DFT results

F-43m ZnSe(110) covered by Cmce BaB2Se6(001) by r2SCAN+rVV10 with HSE06 band edges → VBM of BaB2Se6 relative to ZnSe 0.154 eV, CBM of BaB2Se6 relative to ZnSe 0.402 eV
R-3 BaSnF6(11-20) covered by R-3m BaGeF6(11-20) by r2SCAN+rVV10 with HSE06 band edges → VBM of BaGeF6 relative to BaSnF6 0.616 eV, CBM of BaGeF6 relative to BaSnF6 1.42 eV
Fm-3m SnTe(111) on R3m InGaZnO4(11-20) by r2SCAN+rVV10 with HSE06 band edges → VBM of SnTe relative to InGaZnO4 3.11 eV, CBM of SnTe relative to InGaZnO4 0.374 eV
P21/c HfO2(11-1) covered by Ibam Ba2ZnAs2(010) by r2SCAN+rVV10 with HSE06 band edges → VBM of Ba2ZnAs2 relative to HfO2 3.87 eV, CBM of Ba2ZnAs2 relative to HfO2 -0.675 eV
I-42d CuGaSe2(110) covered by Fm-3m KCl(110) by r2SCAN+rVV10 with HSE06 band edges → VBM of KCl relative to CuGaSe2 -3.35 eV, CBM of KCl relative to CuGaSe2 1.88 eV
P63/mmc MoSe2(0001) covered by P-3m1 SrMg2As2(0001) by r2SCAN+rVV10 with HSE06 band edges → VBM of SrMg2As2 relative to MoSe2 0.977 eV, CBM of SrMg2As2 relative to MoSe2 1.43 eV
I41/amd ScPO4(110) on C2/c Nb2O5(100) by r2SCAN+rVV10 with HSE06 band edges → VBM of ScPO4 relative to Nb2O5 -0.0881 eV, CBM of ScPO4 relative to Nb2O5 2.51 eV
Ia-3d Y3Al5O12(110) covered by Fm-3m Li2Se(110) by r2SCAN+rVV10 with HSE06 band edges → VBM of Li2Se relative to Y3Al5O12 2.36 eV, CBM of Li2Se relative to Y3Al5O12 -0.212 eV
I41/amd HfSiO4(110) covered by F-43m GaP(110) by r2SCAN+rVV10 with HSE06 band edges → VBM of GaP relative to HfSiO4 4.58 eV, CBM of GaP relative to HfSiO4 -0.500 eV
Fm-3m SrTe(100) covered by Pnma SrCO3(101) by r2SCAN+rVV10 with HSE06 band edges → VBM of SrCO3 relative to SrTe -3.16 eV, CBM of SrCO3 relative to SrTe 1.05 eV
Ia-3 Dy2O3(110) covered by Fm-3m K2Pt(110) by r2SCAN+rVV10 with HSE06 band edges (remark: 4f levels left out) → VBM of K2Pt relative to Dy2O3 2.01 eV, CBM of K2Pt relative to Dy2O3 -1.66 eV
F-43m InP(100) covered by P-421m BaTe3(001) by r2SCAN+rVV10 with HSE06 band edges → VBM of BaTe3 relative to InP 0.110 eV, CBM of BaTe3 relative to InP 0.110 eV